GGA-PBEsol gives CoPd5Si3 in Amm2 a formation energy per atom of -0.69 eV/atom.
r2SCAN+rVV10 predicts that Ru3Te5 in Cm has a formation energy per atom of -0.34 eV/atom.
r2SCAN+rVV10 predicts that monoclinic MoCoPd<sub>3</sub>P<sub>5</sub> in No. 4 has a formation energy per atom of -0.46 eV/atom.
r²SCAN predicts that triclinic ZnRh<sub>2</sub>O<sub>5</sub> in No. 2 has a formation energy per atom of -1.01 eV/atom.
HSE06+D3 gives CrO5Ru in C2/c, #15 a formation energy per atom of -1.15 eV/atom.
r²SCAN predicts that monoclinic CrTa<sub>17</sub>N<sub>9</sub> in No. 8 has a formation energy per atom of -0.95 eV/atom.
r2SCAN+rVV10 predicts that hexagonal ScSnSbS<sub>5</sub> in No. 186 has a formation energy per atom of -0.78 eV/atom.
r2SCAN+rVV10 predicts that orthorhombic TaNb<sub>2</sub>Se<sub>5</sub> in No. 63 has a formation energy per atom of -0.95 eV/atom.
r²SCAN gives monoclinic Zr<sub>2</sub>TiGe<sub>3</sub>N<sub>8</sub> in No. 11 a formation energy per atom of -0.88 eV/atom.
r²SCAN predicts that alpha-BiB3O6 in C2 has a formation energy per atom of -2.29 eV/atom.
r2SCAN+rVV10 gives rhombohedral La<sub>3</sub>NbS<sub>5</sub> in No. 148 a formation energy per atom of -1.99 eV/atom.
r²SCAN predicts that Ir2Si3 in Pbcn has a formation energy per atom of -0.44 eV/atom.
r2SCAN+rVV10 predicts that AgAuCF6 in P-1 has a formation energy per atom of -1.55 eV/atom.
r2SCAN+rVV10 gives trigonal Rh<sub>2</sub>Al<sub>2</sub>Bi in No. 164 a formation energy per atom of -0.88 eV/atom.
r²SCAN predicts that hexagonal NiO (nickel monoxide) in No. 194 has a formation energy per atom of -1.10 eV/atom. In the lab, NiO (Fm-3m) shows a formation enthalpy of -239.7 kJ/mol (298.15 K).
r²SCAN predicts that tetragonal Ti<sub>6</sub>CuGa in No. 115 has a formation energy per atom of -0.19 eV/atom.
r²SCAN predicts that tetragonal La<sub>5</sub>PbSi<sub>2</sub>O in No. 130 has a formation energy per atom of -1.34 eV/atom.
r²SCAN gives rhombohedral ZrTi<sub>2</sub>C in No. 166 a formation energy per atom of -0.51 eV/atom.
r2SCAN+rVV10 predicts that rhombohedral Hf<sub>3</sub>S<sub>5</sub> in No. 166 has a formation energy per atom of -1.67 eV/atom.
r²SCAN predicts that CaPtW3O12 in R-3 has a formation energy per atom of -2.11 eV/atom.
r²SCAN gives monoclinic Y<sub>2</sub>CuHfO<sub>6</sub> in No. 14 a formation energy per atom of -3.23 eV/atom.
r2SCAN+rVV10 predicts that ScCoBi7 in C2/m has a formation energy per atom of -0.09 eV/atom.
r2SCAN+U gives monoclinic LaNiInRuO<sub>6</sub> in No. 5 a formation energy per atom of -1.96 eV/atom.
r²SCAN gives monoclinic BaN<sub>2</sub> (barium pernitride) in No. 15 a formation energy per atom of -0.68 eV/atom. When it is measured, the formation enthalpy is -41 kcal/mol (298 K).
r²SCAN gives rhombohedral Mo<sub>4</sub>Si in No. 155 a formation energy per atom of -0.23 eV/atom.
r²SCAN predicts that monoclinic Ni<sub>2</sub>ZrS<sub>4</sub> in No. 8 has a formation energy per atom of -0.98 eV/atom.
r²SCAN predicts that cubic ZrFeSb in No. 216 has a formation energy per atom of -0.43 eV/atom.
r²SCAN predicts that fluorite zirconium oxide has a formation energy per atom of -3.69 eV/atom. As measured, ZrO2 (monoclinic, P21/c) has a formation enthalpy of -1100.6 kJ/mol (298 K).
r2SCAN+rVV10 gives monoclinic CdAlGeAs<sub>3</sub> in No. 5 a formation energy per atom of -0.27 eV/atom.
r2SCAN+U predicts that Mn13O16(PO4)2 in I-4c2 has a formation energy per atom of -2.12 eV/atom.
r²SCAN predicts that monoclinic CaMgFeTe<sub>3</sub> in No. 11 has a formation energy per atom of -0.98 eV/atom.
r²SCAN predicts that hexagonal Hf<sub>2</sub>V<sub>3</sub>Ga in No. 194 has a formation energy per atom of -0.22 eV/atom.